r2SCAN+U predicts that FeF2 (I41/amd) has a calculated direct gap Eg^dir of 3.17 eV.

DFT-HSE06 gives NaNd2RuO6 (P21/c) (remark: 4f levels left out) a calculated direct gap Eg^dir of 2.88 eV.

DFT-HSE06 predicts that Pb(BF4)2 (C2/m) has a calculated direct gap Eg^dir of 7.90 eV, a volumetric mass density of 4.68 g/cc and an E_hull (compound itself excluded from the hull) of -69 meV/atom.

DFT-r2SCAN predicts that Cr3ReO7F (Amm2) has a calculated direct gap Eg^dir of 0.38 eV.